Simulation summary

Al substituting for Ni at the coincidence interface of NiAl(110) with Si-terminated 3C-SiC(111), one antisite atom per 1.16 nm², matched at 10:14 surface cells, rotated by 10.9°, SiC strained by 1.4% and -0.6%
functional: r2SCAN
remark: this method missed its lab check; an idealized interface, with no sites tried inside the SiC; includes a transfer of charge that parted faces wouldn't have
Rice–Wang ΔW_sep per antisite atom, antisite on the SiC fracture surface (negative = embrittling): -1.05 eV
work-of-separation change per unit area with the antisite atom on the SiC fracture surface: -0.15 J m⁻²